Computed values

Within PET-OMAD-S (machine-learned potential), Bi_Te in PdTe2 [Pa-3] (1 out of 16) is found to have a substitution energy of -0.2 eV. Nb_Ta in Ga2CuTa [P4/mmm] (1 out of 8) was studied in r2SCAN, where its substitution energy equals -0.5 eV. Pb_Bi in Bi2La6AsTe3 [P-1] (1 out of 6) was studied in HSE06, where its substitution energy equals 0.8 eV. Pd_Rh in Pt2RhFe5 [I4/mmm] (1 out of 4) was studied in MACE-MPA-0 (machine-learned potential), where its substitution energy equals 0.1 eV. Within PBEsol, Ge substituting for In (site 1 of 2) in In3GaAl2Sb6 [P2] (1 in 6) (remark: doubtful) is found to have a substitution energy of 0.8 eV. Within vdW-DF3-opt2, P_Se (site 2 of 3) in Cd6S2Se3Te [Cm] (1 out of 9) is found to have a substitution energy of 1.8 eV. Within HSE06, Bi substituting for S (site 2 of 3) in NaScP2S6 [Fdd2] (1 in 24) is found to have a substitution energy of 2.6 eV. Co substituting for Pd in Ti6PdIn [Pm-3] (1 in 4) was studied in HSE06, where its substitution energy equals 2.0 eV. Within LDA, In_Mg in Ga3Pd2RhMg3 [P-62m] (1 out of 9) (remark: doubtful: it includes the strain energy of another functional's geometry) is found to have a substitution energy of 0.5 eV. N substituting for O (site 3 of 3) in β-Li3PO4 [Pmn21] (1 in 16) was studied in AM05 (remark: doubtful: it includes the strain energy of another functional's geometry), where its substitution energy equals 5.2 eV. Within PBEsol, Al substituting for Si (site 2 of 8) in SnGe2Si4 [C2] (1 in 16) is found to have a substitution energy of 0.4 eV. Within r²SCAN+rVV10, As substituting for Te in Cs2Mn3Te4 [Ibam] (1 in 16) (remark: not the ground state; doubtful: it includes the strain energy of another functional's geometry) is found to have a substitution energy of 1.4 eV.